When Al2VO5 [Cmcm] is calculated with r2SCAN+U, the heat of formation is -3.01 eV/atom.
When MoZn3 [Pm-3m] is calculated with r²SCAN, the heat of formation is -0.08 eV/atom.
When trigonal Sc2SiTe5 [P-31m, no. 162] is calculated with r2SCAN+rVV10, the heat of formation is -0.89 eV/atom.
When CaAs2Se4 [R-3m] is calculated with r²SCAN, the heat of formation is -0.64 eV/atom.
We ran r²SCAN on orthorhombic Be2CdO3 [Imm2, no. 44] and found that its heat of formation is -2.27 eV/atom.
When CrVTe4 [P2/m] is calculated with r2SCAN+rVV10, the heat of formation is -0.40 eV/atom.
When triclinic AlGa3O3 [P-1, no. 2] is calculated with r²SCAN, the heat of formation is -1.86 eV/atom.
When tetragonal Sn3Pd2Co2Zr3 [I-4m2, no. 119] is calculated with r²SCAN, the heat of formation is -0.63 eV/atom.